Within hybrid DFT (HSE06), Y6TeO12 (R-3) is found to have a computed smallest direct gap of 4.97 eV and a computed energy gap including spin-orbit interaction of 4.81 eV.
Be2Ge2AsP3 (C2) was studied in r2SCANh, where its computed smallest direct gap equals 1.90 eV, its computed energy gap including spin-orbit interaction equals 1.48 eV, its ρ equals 3.83 g/cm³ and its energy relative to the most stable decomposition products equals 4 meV per atom.
ScGaO3 (P63/mmc) was studied in hybrid DFT (HSE06), where its computed smallest direct gap equals 4.82 eV and its computed energy gap including spin-orbit interaction equals 4.71 eV.
CdAsP (Pna21) was studied in DFT (r2SCAN), where its computed smallest direct gap equals 1.51 eV.
NaVO2(SeO4)·H2O (P21/c) was studied in hybrid DFT (HSE06), where its computed smallest direct gap equals 4.67 eV, its ρ equals 2.98 g/cm³ and its energy relative to the most stable decomposition products equals 41 meV per atom.
In experiments on LaMg0.6667Ta0.3333O3 (alloy, perovskite), the optical gap is 4.6 eV (powder, diffuse reflectance). La3Mg2TaO9 (P21/c) was studied in hybrid DFT (HSE06), where its computed smallest direct gap equals 5.27 eV, its computed energy gap including spin-orbit interaction equals 5.22 eV, its ρ equals 6.89 g/cm³ and its energy relative to the most stable decomposition products equals 16 meV per atom.
Cs2HgGeTe4 (I-42m) was studied in hybrid DFT (HSE06), where its computed smallest direct gap equals 1.61 eV.
Within hybrid DFT (HSE06), PbAuO2 (P-1) is found to have a computed smallest direct gap of 1.83 eV.